Computed values

| compound | symmetry | case | observed | method | remark | electron affinity [eV] |
|---|---|---|---|---|---|---|
| Zn3Cd2Se2Te3 | Cm | (010) surface plane, slab thickness = 8.6 Å | - | N12-SX | - | 3.30 |
| In3N2P | Imm2 | (100) surface plane, slab thickness = 7.4 Å | - | DFT (r2SCAN) | - | 4.39 |
| SnAg2BeS4 | I-42m | (100) surface plane, slab thickness = 13.1 Å | - | mBEEF | - | 4.64 |
| theta-Al2O3 | C2/m | (001) surface, 10.9 Å film | Al2O3 (phase not stated): electron affinity 1 eV | PBEsol+D3(BJ) | - | 3.70 |
| BeZn2Te3 | Imm2 | (100) surface, 10.4 Å film | - | hybrid DFT (HSE06) | - | 3.12 |
| Ga3NPSb | P3m1 | (11-20) surface plane, slab thickness = 7.5 Å | - | v2-sregTM | - | 4.35 |
| Al2GaAs3 | P63mc | (10-10) surface plane, slab thickness = 3.5 Å | - | DFT-LDA | - | 3.73 |
| CdF2 | P42/mnm | (110) surface plane, slab thickness = 10.8 Å | CdF2 (fluorite, Fm-3m): electron affinity 4 eV (single crystal, photoemission yield) | HSEsol+SOC | - | 4.91 |
| Sr4CaO5 | I4/m | (110) surface, 5.6 Å film | - | HISS | - | 0.95 |
| CdAt2 | R-3m | nanosheet, 2-layer-thick film | - | r²SCAN+rVV10 | - | 3.85 |
| Pd2PtTe3Se3 | - | nanosheet | - | DFT-LDA | doubtful | 4.32 |
| ZnLiCl3 | Cmc21 | nanosheet, 3-layer-thick film | - | rVV10 | - | 3.78 |